* corundum-type V2O3 in R-3c: WC maximum local spin moment 1.076 μB; vs experimental value: ordered moment 1.2 μB (for V)